Calculated properties

Al2 Ba1 Mg2 N4 [Cm, No. 8], holes by r2SCAN with spin–orbit coupling => (S²σ/τ)_max at T = 300 K 11 ×10¹⁰ W/(m K² s), (S²σ/τ)_max at T = 600 K 29 ×10¹⁰ W/(m K² s), (S²σ/τ)_max at T = 900 K 43 ×10¹⁰ W/(m K² s)
Ag1 Ba2 Bi1 [Fm3̄m, No. 225], holes by r2SCAN with spin–orbit coupling (remark: The undoped crystal's own electrons and holes change the coefficient by 10 μV/K or more up to 10¹⁸ per cm³ at 300 K, up to 10¹⁹ at 600 K and up to 10²⁰ at 900 K, and the second set's often at heavier doping and lower temperature too. Those values, of which some even have their sign reversed, hang on the gap, and on giving electrons and holes the same relaxation time. r2SCAN usually makes a gap too narrow. HSE06 gives these bands a gap of 0.23 eV) => peak thermoelectric power factor per relaxation time at 300 K for a thermopower magnitude of 100 μV/K or more 18 ×10¹⁰ W/(m K² s), peak thermoelectric power factor per relaxation time at 600 K for a thermopower magnitude of 100 μV/K or more 63 ×10¹⁰ W/(m K² s)
SrGa2Te4 [I422], holes by HSE06 with spin–orbit coupling => peak thermoelectric power factor per relaxation time at 300 K for a thermopower magnitude of 100 μV/K or more 4.3 ×10¹⁰ W/(m K² s), peak thermoelectric power factor per relaxation time at 600 K for a thermopower magnitude of 100 μV/K or more 14 ×10¹⁰ W/(m K² s)
LiSrB3S6 [Cc], electrons by HSE06 with spin–orbit coupling => (S²σ/τ)_max at T = 300 K 7.5 ×10¹⁰ W/(m K² s), (S²σ/τ)_max at T = 600 K 6.8 ×10¹⁰ W/(m K² s), (S²σ/τ)_max at T = 900 K 6.5 ×10¹⁰ W/(m K² s)
Cu2MgSiS4 [Pmn21], electrons by r2SCAN with spin–orbit coupling => peak thermoelectric power factor per relaxation time at 300 K for a thermopower magnitude of 100 μV/K or more 15 ×10¹⁰ W/(m K² s)
Al2 Ba1 Se4 [Cccm, No. 66], holes by HSE06 with spin–orbit coupling => (S²σ/τ)_max at T = 300 K 9.0 ×10¹⁰ W/(m K² s), (S²σ/τ)_max at T = 600 K 22 ×10¹⁰ W/(m K² s), (S²σ/τ)_max at T = 900 K 29 ×10¹⁰ W/(m K² s)
YAB (yttrium aluminum borate), n-type carriers by HSE06 with spin–orbit coupling => (S²σ/τ)_max at T = 300 K 13 ×10¹⁰ W/(m K² s), (S²σ/τ)_max at T = 600 K 16 ×10¹⁰ W/(m K² s), (S²σ/τ)_max at T = 900 K 15 ×10¹⁰ W/(m K² s)
Ag2 S4 Sn1 Sr1 [I222, No. 23], holes by HSE06 with spin–orbit coupling => (S²σ/τ)_max at T = 300 K 3.1 ×10¹⁰ W/(m K² s), (S²σ/τ)_max at T = 600 K 8.5 ×10¹⁰ W/(m K² s), (S²σ/τ)_max at T = 900 K 15 ×10¹⁰ W/(m K² s)
Tl₂C₂O₄ (thallium oxalate) [P2₁/c, No. 14], n-type carriers by r2SCAN with spin–orbit coupling => (S²σ/τ)_max at T = 300 K 12 ×10¹⁰ W/(m K² s), (S²σ/τ)_max at T = 600 K 24 ×10¹⁰ W/(m K² s), (S²σ/τ)_max at T = 900 K 30 ×10¹⁰ W/(m K² s)
Cd3 Hg1 Se4 [P4̄3m, No. 215], holes by r2SCAN with spin–orbit coupling (remark: The undoped crystal's own electrons and holes change the coefficient by 10 μV/K or more up to 10¹⁸ per cm³ at 600 K and up to 10¹⁹ at 900 K, and the second set's often at heavier doping and lower temperature too. Those values, of which some even have their sign reversed, hang on the gap, and on giving electrons and holes the same relaxation time. r2SCAN usually makes a gap too narrow. HSE06 gives these bands a gap of 0.94 eV) => (S²σ/τ)_max at T = 300 K 7.0 ×10¹⁰ W/(m K² s), (S²σ/τ)_max at T = 600 K 28 ×10¹⁰ W/(m K² s), (S²σ/τ)_max at T = 900 K 56 ×10¹⁰ W/(m K² s)
Co1 In3 [P4₂/mnm, No. 136], n-type carriers by r2SCAN with spin–orbit coupling (remark: The undoped crystal's own electrons and holes change the coefficient by 10 μV/K or more up to 10²¹ per cm³ at 300 K, up to 10²¹ at 600 K and up to 10²¹ at 900 K, and the second set's often at heavier doping and lower temperature too. Those values hang on the overlap, and on giving electrons and holes the same relaxation time) => (S²σ/τ)_max at T = 300 K 1.2 ×10¹⁰ W/(m K² s), (S²σ/τ)_max at T = 600 K 9.9 ×10¹⁰ W/(m K² s), (S²σ/τ)_max at T = 900 K 28 ×10¹⁰ W/(m K² s)
Cu2O [P21/m], electrons by HSE06 with spin–orbit coupling => (S²σ/τ)_max at T = 300 K 2.7 ×10¹⁰ W/(m K² s), (S²σ/τ)_max at T = 600 K 8.9 ×10¹⁰ W/(m K² s), (S²σ/τ)_max at T = 900 K 16 ×10¹⁰ W/(m K² s)